DFT results

hydroxylated α-cristobalite SiO2(101) (single silanols, 4.9 OH/nm²), band of the rock of CH2 bonded to C and Si (mixed with the antisymmetric Si-O stretch of O bonded to C and Si; the higher in wavenumber of 2 such; one mode per cell) at the reacting site after the step O-H* + Si(nPr)(OMe)3 → O-Si(nPr)(OMe)2* + MeOH, A_cell = 1.6 nm² / rev-vdW-DF2 (remark: not checked against measurements; the product may have lower forms) / integrated IR absorption intensity per cell, polarised along the surface normal: 0.5 km/mol